Simulation summary

We ran DFT-PBE on PdWS4 (Imma) and found that its density of states within about 0.4 eV of the Fermi level is 0.531 states/eV per atom.

We ran RPBE on TaTiN2 (P-6) and found that its density of states within about 0.4 eV of the Fermi level is 0.355 states/eV per atom.

We ran DFT-PBEsol on Ta3Nb3CN5 (P4mm) and found that its density of states within about 0.4 eV of the Fermi level is 0.397 states/eV per atom.

When Mn4Ir3RhSi4 (Pm) is calculated with LAK, the density of states within about 0.4 eV of the Fermi level is 0.276 states/eV per atom, the spin polarisation near the Fermi level is -3.19 % and the largest spin moment on one atom is 3.841 μB.